1. H₃PO₄-mediated hydrolytic cleavage of the Si–Si bond of the silicon model cluster SiH(SiH₃)₂-SiH₃ in water, with 3 extra explicit water molecules and 1 M etchant, via an associative route: r2SCAN-D4/SMD//B3LYP-D4 (remark: this method missed its lab check; the change with temperature is unreliable) log10 of the Eyring rate per bond in s⁻¹ (80 °C, 1 mol/L of etchant) -12.3, log10 of the Eyring rate per bond in s⁻¹ (160 °C, 1 mol/L of etchant) -9.5